DFT results

Task: estimate the r2SCAN+rVV10 result for a surface Mo atom (bonded to 10 Mo, and to C of the adsorbate; level with the adsorbate-free surface's top heavy atom; one of 2 alike) beside the adsorbed product of the step GaMe3 → GaMe2* + Me* on clean Mo(110) (adsorption density 0.89 nm⁻²) (remark: the product may have lower forms).
Answer: d$_{min}$(Mo–Mo) 2.66 Å, largest bond length d(Mo–Mo) 3.17 Å and bond length between surface Mo and adsorbate C 2.41 Å